Calculated properties

## tetragonal RuC6O6B2F8 in I4/m
r²SCAN results
r2SCAN gap without the coupling: 5.76 eV

## cubic Cr2ZnTe4 in Fd-3m
r2SCAN+rVV10 results
elastic constant (C11): 91.3 GPa
elastic constant (C12): 45.2 GPa
elastic constant (C44): 34.5 GPa